Calculations on SnPbSc2O6 in P4/mmm, No. 123 with PBEsol (remark: doubtful) yield a DOS within ~0.2 eV of EF of 0.685 states/eV per atom. With rSCAN, we obtain for WGe2 in I4/mmm, No. 139 (+4.5% shear strain between [100] and [001]) a DOS within ~0.2 eV of EF of 0.228 states/eV per atom and an avg. Fermi velocity vF of 4.943 10⁵ m/s. Calculations on PbCa3 in Pm-3m, No. 221 (-1% biaxial strain in the (110) plane) with r2SCAN (remark: doubtful: the average over energy may be far from the value at the Fermi level itself, and can even change the other way) yield a DOS within ~0.2 eV of EF of 0.319 states/eV per atom and an avg. Fermi velocity vF of 1.592 10⁵ m/s. Calculations on Pd6Si2Ge in P-6, No. 174 with MS2 yield a DOS within ~0.2 eV of EF of 0.203 states/eV per atom. With r2SCAN, we obtain for orthorhombic PdGe a DOS within ~0.2 eV of EF of 0.249 states/eV per atom. With PBEsol, we obtain for PtCoGeSi in Pm, No. 6 a DOS within ~0.2 eV of EF of 0.230 states/eV per atom. With r2SCAN, we obtain for MnFe2NiB2 in Fmm2 a DOS within ~0.2 eV of EF of 0.550 states/eV per atom, an electron spin polarization in an energy window around EF of -10.68 % and a highest spin moment of any atom of 2.577 μB. With r2SCAN, we obtain for Ni3PtCo3W in P-4m2, No. 115 (-1% uniaxial strain along [110]) a DOS within ~0.2 eV of EF of 0.802 states/eV per atom, an electron spin polarization in an energy window around EF of -29.26 %, a highest spin moment of any atom of 1.656 μB, a ΔE vs. the undeformed cell of 1.066 meV/atom and a uniaxial tensile stress (negative in compression) of -2.576 GPa.